Relaxed structures from a DFT study of the aqueous equilibrium [Ce(H2O)8]³⁺ + C3H6NO2⁻ ⇌ [Ce(C3H6NO2)(H2O)7]²⁺ + H2O; ligand, in any protonation state: L-alaninate

They can include metastable forms and fragments. Learned potentials proposed many of the starting structures.

A dissolved species (3 C, 1 Ce, 18 H, 1 N and 8 O atoms, charge +2, doublet), relaxed in B3LYP-D4 in a continuum of water:
31
pbc="F F F"
Ce 0.317 0.657 1.249
N -0.56 -2.02 -1.71
C -1.194 -0.824 -2.302
C -1.942 -1.122 -3.597
C -2.07 -0.125 -1.239
O -1.482 0.202 -0.143
O -3.266 0.112 -1.465
H -1.274 -2.726 -1.509
H 0.057 -2.443 -2.407
H -0.38 -0.11 -2.513
H -1.252 -1.572 -4.327
H -2.356 -0.203 -4.037
H -2.771 -1.826 -3.421
O 2.664 0.56 2.287
O 1.585 1.077 -0.965
O 0.919 -1.632 0.454
O 0.986 3.129 1.058
O -0.232 -0.93 3.193
O -1.105 1.988 2.93
H 3.35 1.143 1.926
H 3.085 -0.31 2.38
H 1.701 0.286 -1.515
H 2.462 1.489 -0.917
H 0.362 -1.798 -0.403
H 1.843 -1.814 0.226
H 1.805 3.368 0.594
H 0.975 3.67 1.864
H 0.198 -1.8 3.189
H -0.146 -0.597 4.101
H -1.606 1.475 3.585
H -0.672 2.697 3.433

A dissolved species (3 C, 1 Ce, 20 H, 1 N and 9 O atoms, charge +2, doublet), relaxed in B3LYP-D4 in a continuum of water:
34
pbc="F F F"
Ce 0.822 -1.027 -0.294
N -1.215 2.651 -0.372
C -1.973 2.135 0.778
C -3.453 2.542 0.772
C -1.833 0.611 0.879
O -1.35 -0.009 -0.129
O -2.181 0.039 1.937
H -1.695 2.408 -1.243
H -1.199 3.672 -0.332
H -1.5 2.539 1.688
H -3.962 2.133 -0.117
H -3.539 3.639 0.749
H -3.969 2.173 1.671
O 1.641 -0.06 1.943
O -0.133 -3.166 -1.351
O -0.537 -2.171 1.623
O 2.376 -2.865 0.697
O 1.187 1.467 -0.556
O 3.118 -0.827 -1.463
O 0.246 -0.571 -2.793
H 2.374 0.576 1.92
H 1.844 -0.671 2.668
H -0.105 -3.969 -0.807
H 0.176 -3.436 -2.23
H -1.208 -1.491 1.884
H -0.041 -2.382 2.429
H 2.795 -3.466 0.06
H 3.1 -2.538 1.254
H 0.295 1.974 -0.505
H 1.629 1.768 -1.364
H 3.907 -0.923 -0.906
H 3.27 -0.028 -1.991
H 0.736 -1.086 -3.454
H 0.379 0.358 -3.044

A dissolved species (3 C, 1 Ce, 18 H, 1 N and 8 O atoms, charge +2, doublet), relaxed in B3LYP-D4 in a continuum of water:
31
pbc="F F F"
Ce 0.745 0.274 0.493
N -1.372 -0.048 -1.048
C -2.381 -0.94 -0.45
C -3.363 -1.516 -1.468
C -1.681 -2.018 0.402
O -0.496 -1.737 0.812
O -2.283 -3.065 0.693
H -1.016 -0.463 -1.914
H -1.807 0.836 -1.32
H -2.941 -0.337 0.286
H -4.134 -2.124 -0.975
H -3.863 -0.698 -2.01
H -2.836 -2.149 -2.201
O 2.997 1.596 0.655
O 0.59 2.353 -1.067
O -1.087 1.803 1.474
O 1.632 -0.559 -1.791
O 2.562 -1.504 0.984
O 1.102 0.458 3.047
H 2.354 -2.41 0.706
H 1.856 -0.044 3.396
H 1.424 -0.048 -2.59
H -1.008 2.092 2.397
H 1.149 3.096 -0.786
H 3.437 1.828 -0.178
H 3.695 1.235 1.223
H 3.456 -1.329 0.648
H -1.329 2.597 0.972
H 0.825 2.198 -1.996
H 2.587 -0.724 -1.831
H 1.185 1.345 3.432

A dissolved species (3 C, 1 Ce, 16 H, 1 N and 7 O atoms, charge +2, doublet), relaxed in B3LYP-D4 in a continuum of water:
28
pbc="F F F"
Ce 0.258 -0.558 -0.881
N -0.33 1.192 0.983
C -1.368 0.687 1.901
C -2.032 1.783 2.731
C -2.371 -0.181 1.114
O -1.936 -0.686 0.012
O -3.503 -0.392 1.572
H -0.684 2.011 0.479
H 0.477 1.521 1.518
H -0.867 -0.024 2.582
H -1.268 2.337 3.298
H -2.567 2.493 2.079
H -2.749 1.357 3.446
O -0.61 0.041 -3.185
O 1.487 1.646 -1.417
O 2.008 -0.882 0.952
O 0.058 -3.075 -0.64
O 2.259 -1.435 -2.288
H -1.279 -0.534 -3.594
H 0.019 0.256 -3.893
H 2.027 1.62 -2.223
H 2.061 2.033 -0.737
H 2.485 -0.11 1.297
H 2.684 -1.564 0.808
H 0.856 -3.624 -0.698
H -0.453 -3.431 0.105
H 3.147 -1.112 -2.069
H 2.192 -1.369 -3.254

A dissolved species (3 C, 1 Ce, 18 H, 1 N and 8 O atoms, charge +2, doublet), relaxed in B3LYP-D4 in a continuum of water:
31
pbc="F F F"
Ce 1.254 -0.74 -1.165
N -1.206 2.307 1.84
C -2.272 1.353 1.398
C -3.468 2.122 0.847
C -1.685 0.37 0.377
O -0.528 0.622 -0.072
O -2.401 -0.606 0.059
H -0.855 2.868 1.051
H -1.568 2.955 2.552
H -2.562 0.781 2.291
H -3.183 2.703 -0.043
H -4.258 1.412 0.568
H -3.868 2.805 1.611
O 2.36 1.276 0.098
O 1.866 -3.16 -1.894
O 1.032 -1.786 1.253
O 3.865 -1.064 -1.187
O 1.273 0.33 -3.069
O -0.931 -1.989 -1.681
H -0.399 1.815 2.245
H 1.708 1.739 0.648
H 3.089 1.054 0.699
H 2.773 -3.466 -1.737
H 1.292 -3.891 -1.613
H 0.194 -1.589 1.702
H 1.135 -2.749 1.323
H 4.376 -0.24 -1.237
H 4.238 -1.544 -0.431
H 1.249 0.821 -3.898
H -1.581 -1.568 -1.049
H -0.937 -2.938 -1.486

A dissolved species (3 C, 1 Ce, 22 H, 1 N and 10 O atoms, charge +2, doublet), relaxed in B3LYP-D4 in a continuum of water:
37
pbc="F F F"
Ce 0.522 0.382 -1.129
N -2.031 -0.523 2.251
C -0.796 -1.026 2.868
C -0.999 -2.276 3.735
C 0.276 -1.276 1.8
O 1.458 -1.473 2.174
O -0.08 -1.255 0.576
H -2.5 -1.276 1.741
H -2.679 -0.229 2.985
H -0.397 -0.219 3.504
H -1.736 -2.067 4.527
H -0.057 -2.583 4.213
H -1.372 -3.114 3.124
O 1.278 1.945 0.823
O 2.636 1.706 -1.925
O -1.356 1.353 0.442
O -0.242 2.765 -1.92
O 0.497 0.476 -3.761
O 1.062 -1.937 -2.226
O -1.76 -0.543 -2.014
O 2.693 -0.625 -0.098
H 0.415 2.309 1.089
H 1.833 2.706 0.593
H 3.312 1.164 -2.362
H 2.434 2.415 -2.555
H -1.678 0.669 1.13
H -2.148 1.707 0.013
H -0.807 2.772 -2.709
H -0.737 3.264 -1.251
H 0.449 1.361 -4.155
H -0.219 -0.027 -4.18
H 1.26 -2.609 -1.554
H 0.33 -2.309 -2.743
H -2.378 -0.729 -1.288
H -2.242 0.055 -2.607
H 3.361 0.044 0.115
H 2.397 -0.999 0.775

A dissolved species (3 C, 1 Ce, 20 H, 1 N and 9 O atoms, charge +2, doublet), relaxed in B3LYP-D4 in a continuum of water:
34
pbc="F F F"
Ce 0.351 1.053 -0.654
N -0.228 -2.8 0.808
C -1.111 -2.25 1.849
C -0.834 -2.808 3.252
C -1.026 -0.72 1.862
O -1.991 -0.062 2.314
O 0.037 -0.183 1.398
H 0.749 -2.726 1.101
H -0.419 -3.798 0.697
H -2.146 -2.499 1.566
H -0.945 -3.904 3.247
H -1.538 -2.393 3.989
H 0.193 -2.562 3.569
O 2.105 2.287 0.756
O -1.653 2.085 0.631
O 0.187 3.601 -1.215
O 1.664 1.476 -2.845
O -0.47 -1.235 -1.346
O -1.51 1.335 -2.445
O 2.462 -0.458 -0.599
H 2.45 3.124 0.405
H 2.883 1.779 1.035
H -2.449 2.246 0.102
H -1.911 1.426 1.325
H 0.507 3.867 -2.092
H -0.686 4.016 -1.123
H 2.203 0.738 -3.174
H 1.14 1.774 -3.606
H -0.363 -1.915 -0.582
H -0.125 -1.652 -2.149
H -1.418 2.096 -3.039
H -1.645 0.569 -3.024
H 2.305 -1.363 -0.912
H 3.231 -0.144 -1.102

A dissolved species (3 C, 1 Ce, 18 H, 1 N and 8 O atoms, charge +2, doublet), relaxed in B3LYP-D4 in a continuum of water:
31
pbc="F F F"
Ce -2.052 -0.178 -0.233
N 2.763 -0.14 1.567
C 2.73 0.707 0.334
C 3.705 0.162 -0.704
C 1.292 0.787 -0.192
O 1.091 1.548 -1.172
O 0.414 0.085 0.384
H 2.118 0.211 2.287
H 2.488 -1.111 1.363
H 3.03 1.718 0.647
H 3.407 -0.848 -1.027
H 3.712 0.825 -1.579
H 4.723 0.122 -0.289
O -0.868 0.08 -2.555
O -3.985 -0.17 -1.252
O -1.359 -2.575 -0.951
O -1.555 2.348 -0.74
O -2.869 -1.804 1.621
O -2.716 1.212 1.864
H -4.766 -0.107 -1.813
H -0.587 2.305 -0.92
H -2.917 0.71 2.67
H -0.069 0.598 -2.306
H -3.108 -2.695 1.321
H -1.104 -3.176 -0.233
H -0.537 -0.728 -2.976
H -2.112 1.919 2.144
H -0.656 -2.655 -1.615
H 3.709 -0.16 1.974
H -2.265 -1.942 2.369
H -1.656 2.952 0.012

A dissolved species (3 C, 1 Ce, 20 H, 1 N and 9 O atoms, charge +2, doublet), relaxed in B3LYP-D4 in a continuum of water:
34
pbc="F F F"
Ce 0.36 1.094 -0.743
N -0.221 -2.771 0.733
C -1.121 -2.221 1.761
C -0.827 -2.734 3.177
C -1.072 -0.689 1.734
O -2.072 -0.038 2.116
O 0.004 -0.144 1.311
H 0.752 -2.687 1.039
H -0.402 -3.772 0.628
H -2.148 -2.505 1.484
H -1.541 -2.319 3.905
H 0.192 -2.451 3.486
H -0.907 -3.832 3.201
O 1.622 2.468 1.057
O -1.688 2.112 0.443
O 0.583 3.557 -1.524
O 1.79 1.067 -2.919
O -0.406 -1.214 -1.44
O -1.417 1.392 -2.612
O 2.59 -0.197 -0.356
H 2.479 2.843 0.799
H 1.794 1.974 1.875
H -2.465 2.263 -0.117
H -1.966 1.453 1.13
H 0.251 3.758 -2.413
H 0.173 4.217 -0.943
H 2.148 0.203 -3.18
H 1.329 1.399 -3.705
H -0.324 -1.888 -0.669
H -0.013 -1.627 -2.222
H -1.374 2.189 -3.165
H -1.505 0.652 -3.234
H 2.539 -0.76 0.434
H 2.864 -0.792 -1.072

A dissolved species (3 C, 1 Ce, 22 H, 1 N and 10 O atoms, charge +2, doublet), relaxed in B3LYP-D4 in a continuum of water:
37
pbc="F F F"
Ce 1.135 0.246 0.408
N -2.22 -1.835 -0.636
C -2.671 -0.784 -1.566
C -4.037 -0.187 -1.21
C -1.6 0.313 -1.619
O -1.104 0.684 -0.502
O -1.242 0.777 -2.726
H -2.363 -1.533 0.331
H -2.791 -2.673 -0.764
H -2.722 -1.233 -2.568
H -4.804 -0.977 -1.213
H -4.009 0.268 -0.206
H -4.333 0.586 -1.936
O 0.472 -1.933 -0.804
O -0.587 1.201 2.195
O 1.131 2.855 0.182
O 3.001 -1.563 0.634
O 3.557 1.228 0.029
O 2.298 0.809 2.672
O 1.448 0.695 -2.136
O 0.225 -1.53 2.109
H -0.546 -2.004 -0.779
H 0.718 -1.951 -1.741
H -1.374 1.379 1.654
H -0.333 2.06 2.567
H 0.238 3.194 0.014
H 1.434 3.326 0.975
H 2.646 -2.466 0.649
H 3.564 -1.495 1.422
H 4.144 0.626 -0.455
H 3.552 2.048 -0.491
H 2.039 0.268 3.435
H 3.264 0.744 2.625
H 1.964 1.494 -2.322
H 0.546 0.864 -2.504
H -0.54 -1.147 2.569
H -0.098 -2.353 1.71

A dissolved species (3 C, 1 Ce, 20 H, 1 N and 9 O atoms, charge +2, doublet), relaxed in B3LYP-D4 in a continuum of water:
34
pbc="F F F"
Ce 0.205 0.735 -0.138
N -1.433 -0.991 1.029
C -0.772 -2.258 1.385
C -0.784 -3.219 0.193
C 0.682 -1.981 1.802
O 1.227 -0.927 1.321
O 1.265 -2.799 2.54
H -1.721 -0.497 1.877
H -2.291 -1.175 0.505
H -1.274 -2.743 2.238
H -0.249 -2.784 -0.666
H -0.302 -4.17 0.46
H -1.822 -3.429 -0.111
O -0.061 1.591 2.319
O -1.39 -0.303 -1.947
O 1.638 -0.872 -1.665
O 0.374 3.376 0.083
O 2.69 1.444 0.178
O -2.129 1.87 -0.094
O 0.597 1.834 -2.52
H -0.196 3.87 -0.528
H -1.405 -1.272 -1.996
H 1.233 1.343 -3.065
H 2.005 -1.573 -1.103
H 0.504 1.143 2.967
H 3.252 0.725 0.508
H -2.39 2.313 0.728
H 0.175 2.531 2.369
H 0.945 2.739 -2.479
H 3.139 1.774 -0.617
H -2.888 1.32 -0.346
H -1.18 -0.005 -2.846
H 1.094 -1.338 -2.319
H 1.266 3.727 -0.063
